First-principles data

crystal; space group; system; measured; functional; remark; result
CuAlTe2; I-42d; -2.4% uniaxial strain along [110]; -; DFT (PBE); without LO-TO splitting; maximum zone-center phonon frequency (no LO-TO splitting) 314 cm-1
trigonal ordered Na0.5Li2.5P; P3m1; biaxially strained by -2% in the (0001) plane; -; DFT (PBEsol); -; atomic volume 15 A^3/atom
wurtzite AlN; P63mc; -; band gap 6.2 eV (adamantine, 300 K); DFT (PBEsol); -; theoretical lowest direct bandgap 4.211 eV
FeMoPBi; Pm; on the lattice of FeMoPSb; -; DFT (PBE); -; "density of states N(E) averaged over approximately EF ± 0.2 eV 0.703 states/eV per atom; near-EF spin polarization -16.56 %; largest on-site spin moment 0.648 μ_B"
Pb2BiNbO6; Amm2; +2% uniaxial strain along [001], other dimensions held; -; DFT (PBE); doubtful: the k-points may have missed a band edge, or a crossing of bands; electron effective mass 0.60 m₀
TaSe2; -; nanosheet, uniaxial Δa/a0 = +1.5%, with a the shortest lattice vector; -; DFT (LDA); -; "density of states N(E) averaged over approximately EF ± 0.2 eV 0.787 states/eV per atom; energy difference ΔE with respect to the unstrained lattice 2.008 meV/atom; uniaxial stress (tension positive) 1.317 N/m"
ordered Hf0.5Zr0.5Se2; -; nanosheet, uniaxial Δa/a0 = +1.5%, with a the shortest lattice vector; -; hybrid DFT (HSE06); -; electron affinity 4.9 eV
orthorhombic CoCu2Al; Immm; biaxially strained by +1.5% in the (001) plane; -; PET-OMat-S (machine-learned potential); -; atomic volume 12 A^3/atom